{"formula": "AgSnTeO6", "sg": "C2/c, monoclinic", "xc": "r²SCAN and HSE06", "static dielectric constant": 10.6}
{"formula": "hexagonal dilithium peroxide", "case": "Li 1s core electrons, reference: lithium, in space group 229", "xc": "r2SCAN", "binding energy from the valence band top [eV]": 54.05, "binding energy shift [eV]": -0.65, "initial state part of the shift [eV]": -3.26, "screening part of the shift [eV]": 2.61}
{"formula": "Li2ZnSnSe4", "sg": "Pc", "xc": "r2SCAN", "highest polar longitudinal frequency [cm-1]": 362}
{"formula": "kröhnkite-type Na2Fe(SO4)2·2H2O", "xc": "r²SCAN+U and HSE06", "static dielectric constant": 7.2}
{"formula": "Ho3CuGeS7", "sg": "P6_3, hexagonal", "xc": "r2SCAN", "rms displacement at 298 K (S, c) [Å]": 0.095, "rms displacement at 298 K (S, perpendicular to c) [Å]": 0.086}
{"formula": "CaAgAsO4", "sg": "Cmcm, orthorhombic", "xc": "r2SCAN", "isochoric specific heat at 298 K [J/(g K)]": 0.475}
{"formula": "BaYCuCoO5", "sg": "P4mm", "case": "at 300 K", "xc": "r²SCAN+U", "frequency below which heat is carried in 100 nm grains (50%) [cm-1]": 102, "frequency below which heat is carried in 100 nm grains (90%) [cm-1]": 381}
{"formula": "YPS", "sg": "Pnma", "case": "electrons", "xc": "HSE06 with spin–orbit coupling", "Seebeck coefficient at 300 K (doping 1e+18 per cm³) [μV/K]": -479, "Seebeck coefficient at 300 K (doping 1e+19 per cm³) [μV/K]": -281, "Seebeck coefficient at 300 K (doping 1e+20 per cm³) [μV/K]": -96, "Seebeck coefficient at 300 K (doping 1e+21 per cm³) [μV/K]": -17}